At the r2SCAN+rVV10 level, BaLu2Te4 (Pnma) shows a bulk modulus of 46 GPa.
At the r2SCAN+U level, perovskite scandium chromite shows a bulk modulus of 217 GPa.
At the r²SCAN level, ZnAu2Ti2 (#139) shows a bulk modulus of 144 GPa.
According to r²SCAN, Na4Mg2SiAs4 (I-42m) has a bulk modulus of 32 GPa.
At the r2SCAN+rVV10 level, Hg3MgTe4 (#121) shows a bulk modulus of 42 GPa.
At the r²SCAN level, AlCuPt4 (#10) shows a bulk modulus of 226 GPa.
At the r2SCAN+rVV10 level, SnZn3Ni2 (#227) shows a bulk modulus of 125 GPa.
According to r2SCAN+rVV10, ferrous thiocyanate (#12) has a bulk modulus of 26 GPa.